Calculations on zinc indium selenide (P-42m, #111) with PBEsol yield a bulk modulus K of 38 GPa.
Calculations on O6PtSeSr (P312, #149) with r²SCAN yield a mean atomic volume of 13.3 Å^3/atom.
With r2SCAN+SOC, we obtain for Mo3Ru (P2/m, #10) (fixed Mo3Ag cell) a DOS within ~0.2 eV of E_F of 1.121 states/eV per atom and a mean Fermi velocity ⟨v_F⟩ of 3.859 10⁵ m/s.
Calculations on BaMgOPo (P63mc, #186) (+2% equibiaxial strain in (0001)) with HSE06 yield an a-axis length of 4.537 Å, a unit-cell edge length c of 13.11 Å, a density of 5.492 g/cm3, a mean nearest-neighbor separation of 2.344 Å, a distance from oxygen to the closest atom in its first coordination shell of 1.888 Å and a maximum first-shell O–neighbour separation r_max of 1.888 Å.
With rev-vdW-DF2, we obtain for Co4ScZn (F-43m, #216) a mean atomic volume of 12.5 Å^3/atom.
With PBEsol, we obtain for CuMgNiY (F-43m, #216) (fixed MgScNiCu cell) a magnetic moment of 0.00 μB per atom.
Calculations on IKO6Sr2 (R-3, #148) (-0.75% equibiaxial strain in (11-20)) with r2SCAN+D3(BJ) yield a calculated band-gap energy of 3.63 eV.
Calculations on thorium nitride bromide (P4/nmm, #129) with r²SCAN yield an a-axis length of 4.072 Å, a unit-cell edge length c of 8.143 Å, a density of 8.019 g/cm3, a mean nearest-neighbor separation of 2.677 Å, a distance from nitrogen to the closest atom in its first coordination shell of 2.342 Å and a maximum first-shell N–neighbour separation r_max of 2.342 Å. In experiments on ThNBr (P4/nmm), a = 4.11, c = 7.468 Å (PbFCl type).
With PET-OMAD-S (machine-learned potential), we obtain for AlAsIn2P2 (P-3m1, #164) an E_form of -0.13 eV per atom.
Calculations on InNb2 (I4/mmm, #139) with HSE06 (remark: doubtful: it includes the strain energy of another functional's geometry) yield an E_form of -0.06 eV per atom.
Calculations on I6RbSbZn (P312, #149) with AM05 yield an orientationally averaged electronic relative permittivity ε_r,∞ of 4.619, a long-wavelength refractive index n_∞ averaged over polarisation directions of 2.149 and a birefringence Δn (n_e − n_o) of -0.426.
With CAM-B3LYP, we obtain for BaMgO8Si2Zn2 (P-3, #147) a mean atomic volume of 11.7 Å^3/atom.